Simulation summary

[hybrid DFT (HSE06)] substitutional Nb on the Ti site in freestanding TiS₃ monolayer (remark: the carrier is lower when delocalised; such values missed their lab check): acceptor ionization energy (1-/0) = 1.41 eV, acceptor level (1-/0) below E_c = -0.31 eV, Fermi-level position of the 0/-1 charge-state transition, with the vacuum level as zero = -4.36 eV
[hybrid DFT (HSE06)] polar orthorhombic (Pca21) Hf₀.₅Zr₀.₅O₂ with In on 12.5% of the cation sites and compensating vacancies on 3.12% of the O sites, stress-free, one Hf₁₄Zr₁₄In₄O₆₂ SQS, monodomain, 1 = long axis, 3 = polarization direction with fluorite as the nonpolar reference (remark: not checked against measurements): piezo coefficient d31 = -3.8 pm/V, piezo coefficient d32 = -2.4 pm/V, piezo coefficient d15 = -2.0 pm/V, piezo coefficient d24 = 6.9 pm/V
[rev-vdW-DF2] amorphous SiO2 with 4.1 OH per nm², band of the bend of OH bonded to Si (the 4th highest in wavenumber of 4 such; 4 modes per cell) at the reacting site before the step O-H* + HfCl4 → O-HfCl3* + HCl, 1.5 nm² cell (remark: not checked against measurements; one small patch, and a learned potential made the glass): IR band intensity per simulation cell (electric field along the surface normal) = 94 km/mol
[harmonic transition-state theory on RPBE//rev-vdW-DF2] the reaction Mo(C6H6)(CO)* → Mo(C6H6)* + CO* on Mo(110) (remark: close to its periodic image, so may depend on the cell's size; an earlier saddle may be higher): log₁₀ of the forward rate constant k_f (s⁻¹) at 200 °C = 7.9, log₁₀ of the forward rate constant k_f (s⁻¹) at 300 °C = 8.9, log₁₀ of the forward rate constant k_f (s⁻¹) at 400 °C = 9.6
[hybrid DFT (HSE06)] 4H-silicon carbide, Ni at an interstitial site, N↑ − N↓ equivalent to 2 μB at q = +2 and 1 μB at q = +1, higher-lying local minimum at q = +1: ΔQ in the one-dimensional configuration coordinate diagram (+2/+1) = 2.11 amu^½ Å, max. atomic displacement, +2/+1 = 0.24 Å
[harmonic transition-state theory on optB88-vdW//rev-vdW-DF2] Al(CH₃)₃Cl(ads) → Al(CH₃)₂Cl(ads) + CH₃(ads) on Ru(0001) (remark: the same calculation in rev-vdW-DF2 missed its lab check on barriers; the path may not begin at the reactant's pose; only an estimate, as no saddle converged; further bonds break past the saddle): log10 of the site-normalized backward rate constant in s⁻¹ at unit coverages, 300 °C = 3.1
[r²SCAN+rVV10 on r²SCAN geometries] aluminum (space group Fm3̄m), cleavage along a (111) plane doped with Mg at Al sites, Γ_Mg = 3.63 nm⁻² (1 per 4 primitive 2D cells), cell charge q = 0, cleaved between atomic planes spaced by 2.30 Å (remark: the same calculation in r2SCAN missed its lab check): E_seg per Mg atom (bulk → relaxed cleavage surface, negative values weaken cohesion) = -0.33 eV, relaxed (W_sep − W_sep,pure)/W_sep,pure = -8.7 %
[r²SCAN+rVV10] one Cr atom on free-standing graphene with a divacancy whose 4 rim atoms each carry one H (remark: not checked against measurements; assumes that the spin changes freely): cross-layer diffusion barrier starting at the landing site = 0.49 eV
[PBEsol on rescaled r²SCAN geometries] iridium monosilicide (space group Pnma), free-standing wire, 0.59 nm across and running along [001],, 12-atom Ir₆Si₆ repeat unit (remark: partly reconstructed from the ideal cut; its moments gain little, and may vanish with more k-points): maximum atomic magnetic moment = 0.32 μB, min. on-site moment μ_min (negative if antiparallel to μ_max) = 0.00 μB, signed sum of atomic magnetic moments in the 12-atom cell = 0.68 μB
[ωB97M-V//r²SCAN+rVV10] hydroxylated m-ZrO₂(1̄11), bridging OH coverage 4.5 nm⁻², trichloro(cyclopentadienyl)hafnium adsorbed, in-plane cell area 1.33 nm² (remark: not checked against measurements; includes a rearrangement of the surface): energy change on adsorption of the intact molecule (negative if bound) = -3.18 eV
[B2GP-PLYP-D3(BJ)//ωB97X-D3(BJ)] gas-phase ion-pair formation e⁻ + AsH2(SMe) → AsH2⁺ + SMe⁻ + e⁻ (remark: not checked against measurements): thermochemical onset at 0 K = 10.04 eV
[r²SCAN with HSE06 band edges + a hydrogenic model with r²SCAN's band mass] tungstic oxide (space group P2₁/c), Mg at an interstitial site (remark: a lower state may be missing; the host's gap is unsure): double donor level (1+/2+) above E_v = 3.05 eV, double donor level (1+/2+) below E_c = 0.05 eV, donor level (0/1+) above E_v = 3.09 eV, donor ionization energy (0/1+) = 0.01 eV
[r²SCAN+rVV10] free-standing (011) slab of polar orthorhombic (Pca21) HfO₂ with 8 cation layers, polar axis along c, 3 H₂O adsorbed on each surface and 1 H⁺ transferred from the positive to the negative surface per 37 Å² cell (remark: not checked against measurements): percent change in the distance between cation planes 7 and 8 with respect to the bulk (counting from the positively polarized surface) = -4.3 %
[ωB97M-V//ωB97X-D3(BJ)] gas-phase dissociative electron attachment e⁻ + SiMe2(NCO) → SiMe2 + NCO⁻ (remark: not checked against measurements): thermochemical onset at 0 K = 0.46 eV
[HSE06 on r²SCAN geometries] low-density amorphous InGaZnO₄ (5.24 g/cm³), Ga atom (bonded to 4 O; 3.16 Å from the defect) at an O vacancy holding one H (charge -1; as H on metal; the missing O was bonded to 2 Ga and 1 Zn; nearest metals Ga at 2.0 Å, Ga at 2.2 Å, In at 2.6 Å, Zn at 2.6 Å and Ga at 3.3 Å) (remark: such values missed their lab check; a learned potential made the glass; it may ionize in a larger cell; metals trap two of the electrons, and in HSE06 such forms are almost never as stable as charge +1; the sign means little, as η is near 1): ⁷¹Ga quadrupolar coupling constant C_Q = 17.3 MHz
[PBEsol on r²SCAN+rVV10 geometries] SrTiO₃ perovskite (1 Ca_Ti + 1 O vacancy per 4 f.u.), stress-free monoclinic Cm phase, most stable ordering found, pseudocubic frame with a ≤ b ≤ c (remark: this method missed its lab check; the perovskite cell is partly reconstructed): optical dielectric constant along the a axis = 4.82, relative permittivity at optical frequencies for E ∥ b = 4.79, electronic (ion-clamped) permittivity along c = 4.54
[HSE06-D3(BJ)//r²SCAN+rVV10] clean Si(001)-2×1, calculated in a cell of four dimers, neutral Ge atom on Si's site, 1.18 nm² cell (remark: r2SCAN+rVV10 missed its lab check): segregation energy from the ninth atomic layer to the sixth atomic layer (negative if favourable) = 0.00 eV
[LDA on r²SCAN geometries] zinc(II) sulfide (space group F4̄3m), twinned slab bounded by two (111) twin boundaries three interplanar spacings apart, upper and lower faces combined (remark: not checked against measurements): planar fault energy = 15.2 mJ/m²
[rev-vdW-DF2] multilayer MoS₂ with 4 layers in AbA–BcB–CbC–BcB registry, atomic planes listed from the bottom, A/B/C for anions and a/b/c for cations (remark: not checked against measurements): V_2 − V_1 (mean electrostatic potential at each layer's atoms, layers numbered from the bottom) = -53.0 mV, V_3 − V_2 (mean electrostatic potential at each layer's atoms, layers numbered from the bottom) = -1.5 mV, V_4 − V_3 (mean electrostatic potential at each layer's atoms, layers numbered from the bottom) = -8.7 mV
[PBEsol (partly with r²SCAN force constants) + T-matrix and Boltzmann transport] aluminum arsenide, Be-on-Al substitution, defects of charge -1 at 1×10²⁰ cm⁻³, 300 K, single-mode relaxation time approximation, no scattering by free electrons or holes (remark: the same calculation in r2SCAN missed its lab check on dopants that give free carriers; the defect's scattering is probably a little low): 50% accumulation frequency of the lattice thermal conductivity = 1.8 THz, phonon mean free path (MFP) at which cumulative κ reaches 50% of the total = 380 nm
[rev-vdW-DF2//PBE0-D3(BJ)] gas-phase reaction SiH3Br → SiH2Br + H (remark: not checked against measurements): enthalpy of reaction at 298 K = 368.2 kJ mol⁻¹
[scalar-relativistic PBE0] free pair of neutral helium and krypton atoms, lowest potential curve found, separated-atom asymptote set to zero (remark: the same calculation in r2SCAN missed its lab check on noble gases' repulsion below 80 eV): interaction potential at an internuclear distance of 0.07 Å = 8677.9 eV, interaction potential at an internuclear distance of 0.1 Å = 5087.4 eV, interaction potential at an internuclear distance of 0.125 Å = 3542.4 eV, interaction potential at an internuclear distance of 0.15 Å = 2573.3 eV, interaction potential at an internuclear distance of 0.2 Å = 1477.2 eV, interaction potential at an internuclear distance of 0.25 Å = 928.1 eV
[transition-state theory on r²SCAN+rVV10] otherwise H-covered Ge(110), reaction NH3(g) → NH2* + H* (dissociative adsorption) at two bonded surface atoms (bare Ge and bare Ge), 1.36 nm² cell (remark: this method missed its lab check on barriers): common logarithm of the barrier-crossing frequency per free site, in s⁻¹, from the gas at 1 Torr and 300 °C = -0.1, common logarithm of the barrier-crossing frequency per free site, in s⁻¹, from the gas at 1 Torr and 400 °C = 0.2, common logarithm of the barrier-crossing frequency per free site, in s⁻¹, from the gas at 1 Torr and 500 °C = 0.5, log10 of the rate constant in s⁻¹ from the adsorbed state at 300 °C = 1.0, log10 of the rate constant in s⁻¹ from the adsorbed state at 400 °C = 2.7, log10 of the rate constant in s⁻¹ from the adsorbed state at 500 °C = 4.0
[hybrid DFT (HSE06)] zinc-blende InP (space group F-43m), vacancy of In next to a vacancy of P, charge -1, spin 1/2, about C3v symmetry, nucleus: P with 4 In at 2.53 to 2.61 Å, 2.53 Å from the atom with the most spin, mean of 6 alike (remark: this charge is never the stable one): net spin within the atom's Voronoi cell = 0.018 electrons, net s-electron spin within the atom's projector augmented-wave sphere = 0.001 electrons, p-orbital spin population in the atom's PAW sphere = 0.007 electrons, N_d↑ − N_d↓ in the atom's PAW sphere = 0.001 electrons
[HISS] a-In-Ga-Zn-O (In:Ga:Zn = 3:1:1) containing an H_i defect (remark: a learned potential made the glass; not checked against measurements): std. dev. among sites of the +1/-1 transition energy level (only hydride sites kept for q = -1) = 0.20 eV
[r²SCAN-D4//ωB97X-D3(BJ)] dissociative electron attachment to gas-phase InCl₂(OCH₂CF₃) yielding InCl(OCH₂CF₃)⁻ + Cl (remark: not checked against measurements): thermochemical onset at 0 K = 0.44 eV
[DFT (r2SCAN)] zinc(II) oxide (space group P6₃mc), 90° Shockley partial dislocation on the basal plane, slip vector 1/3⟨1-100⟩, slip plane (0001), line sense along ⟨11-20⟩, minimum-energy core found, arrayed dipoles with a core-to-core spacing of 15 Å (remark: the same calculation in HSE06 missed its lab check; the cell has little or no gap, so it may not be converged; bands overlap or are partly filled): highest occupied level relative to the bulk VBM, over both cores (bulk band gap 1.26 eV) = 0.95 eV, lowest unoccupied level relative to the bulk VBM (over both cores, bulk band gap 1.26 eV) = 0.95 eV
[PBE0-D3(BJ)//ωB97X-D3(BJ)] dissociation of RhH₂F into RhHF and H in the gas phase (remark: not checked against measurements; a species has a lower, rearranged form): bond strength (BDE, 0 K) = 2.65 eV
[LC-ωPBE-D3(BJ)/SMD//B3LYP-D4] cleavage of the Al–O bond by HBr in water for the Al(OH)₂(H₂O)-OAl(OH)₂(H₂O) cluster model of Al₂O₃, direct mechanism with no adduct intermediate, 3 additional explicit waters, preformed etchant complex at 1 mol/L (remark: this method missed its lab check; the change with temperature is unreliable; the metal has fewer neighbors than in many solids, so may react far more easily than its film; the metal may hold too few waters; ωB97M-V's barriers on metals are below measured ones; forms with a further bridge, which can be much lower, were left out): log10(k_Eyring/s⁻¹) per bond at 80 °C with 1 mol/L pre-associated etchant = 5.7
[HISS] regular hafnium-oxygen bond near the interface of amorphous HfO₂ on amorphous InGaZnO₄, 2.3 Å into the amorphous HfO2 from interface 1, total charge 0, reaction: Hf-O + H2 → Hf-H + H-O (remark: one path at one site in one model; not checked against measurements): E_IS − E(site⁰) − E(H₂, gas) = 1.30 eV, ΔE_TS vs. neutral site + H₂(g) = 1.75 eV, E_FS relative to neutral site + H₂(g) = 1.23 eV
[transition-state theory on optB88-vdW//r²SCAN+rVV10] a-Ta₂O₅ with a surface OH coverage of 4.7 per nm², reaction O-H* + Ru(PhEt)(Et-chd) → O-Ru(PhEt)(Et-chd·H)* (Ru(PhEt)(Et-chd) = (1-ethyl-1,4-cyclohexadiene)(ethylbenzene)ruthenium), lateral cell area 1.27 nm², under 10 Pa of gas (remark: r2SCAN+rVV10 missed its lab check on sticking probabilities; a lower path may exist; a structure isn't fully relaxed; one patch of a glass that a learned potential made; the path runs on past a lower product; the slab has a lower form; with estimated vibrations): log10 of the back-reaction rate constant in s⁻¹ at 250 °C = 11.8
[r²SCAN on r²SCAN+rVV10 geometries] Si₄O₅N₂ with an amorphous structure, one HF molecule, lowest-energy site in one cell, centered 2.52 Å from the nearest atom of the pristine glass, shortest contact H–O 1.62 Å (remark: not checked against measurements; a learned potential made the glass; for the intact gas, which may also react with the glass): E_sol (vs. free gas, < 0 if bound) = -0.50 eV